I4/mmm NbPd3(001) on P-43m Cu3NbSe4(110), fit 2; r2SCAN+rVV10; shortest distance across the interface: 2.46 Å; interface dipole barrier: -0.659 eV
Mg₃Nb₆O₁₁ (11-20)/Si₃Ge (112) [diamond structure (110)] heterostructure; r2SCAN+rVV10 with HSE06 band edges; barrier height for holes going from Mg₃Nb₆O₁₁ to Si₃Ge: -0.718 eV; barrier height for electrons going from Si₃Ge to Mg₃Nb₆O₁₁: -0.362 eV
t-aluminium trifluoride; r2SCAN meta-GGA; D_calc: 2.98 g/cc; decomposition energy (negative if stable): 23 meV atom⁻¹; E_coh: 5.40 eV atom⁻¹; vs measured: AlF3 (R-3c): cohesive energy 2067.5 kJ/mol (298 K, standard enthalpy of atomisation); AlF3 (trigonal, R-3c): density 3.1 g/cm³
C2/m BiS2(110) on P63/mmc MoS2(0001); r2SCAN+rVV10 with HSE06 band edges; barrier height for holes going from BiS₂ to MoS₂: 0.343 eV; barrier height for electrons going from MoS₂ to BiS₂: 0.323 eV
ErAuSn (110)/Ga₂AsP (100) [zincblende (110)] heterostructure; r2SCAN+rVV10 with HSE06 band edges (remark: 4f levels left out); barrier height for holes going from ErAuSn to Ga₂AsP: 0.515 eV; barrier height for electrons going from Ga₂AsP to ErAuSn: -1.22 eV
In (110) on top of 1T'-MoTe₂ (001); r2SCAN+rVV10; ideal work of separation: 0.499 J/m²; shortest distance across the interface: 3.06 Å; contact potential difference Φ(In) − Φ(MoTe₂): -0.642 eV
CuAl (001) on top of Ag₃PS₄ (010); r2SCAN+rVV10; shortest distance across the interface: 2.21 Å; interface dipole barrier: -0.939 eV
Pm-3m LaSn3(100) on P4/nmm ZrSiSe(001), fit 2; r2SCAN+rVV10; ideal work of separation: 0.913 J/m²; shortest distance across the interface: 2.87 Å; contact potential difference Φ(LaSn₃) − Φ(ZrSiSe): -1.46 eV